First-principles data

formula, space group, case, theory, ionisation energy [eV]
Mg3N2 (trimagnesium dinitride), R-3c, "(11-20) surface, 10.8-Å-thick slab", r²SCAN+D3(BJ), 2.92
LiAg3Cl4, I-42m, "(100) surface, 11.6 Å film", HSE06, 8.22